DFT results

Q: What does DFT-r2SCAN give for Na26YNb7O32 (P1, no. 1) (element: Na)?
A: The Eb of the most loosely bound Na atom is 1.37 eV, the deintercalation potential of the least strongly bound Na atom is 1.37 V, the negative of the relaxation volume of the lowest-energy Na vacancy is 12.2 Å^3, the ΔM_tot of the cell on removal of one Na atom is 1 Bohr magnetons and the voltage for removal of the first Na atom is 1.37 V.